[HSE12] (010)-oriented Al3PAs2 surface (Cmc21), slab thickness = 10.3 Å (remark: doubtful: it includes the strain energy of another functional's geometry): specific surface energy = 0.79 J m⁻²
[DFT-HSE06] (100)-oriented LaPd4Sn2 surface (P42/mnm), slab thickness = 4.0 Å (remark: doubtful: it includes the strain energy of another functional's geometry): specific surface energy = 1.32 J m⁻²
[DFT-PBEsol] (001)-oriented potassium chloroaurate surface (P21/c), slab thickness = 18.1 Å: specific surface energy = 0.11 J m⁻²
[BEEF-vdW] PtAg5 (P-62m), (10-10) surface, 4.3 Å film (remark: doubtful: it includes the strain energy of another functional's geometry): specific surface energy = 0.85 J m⁻²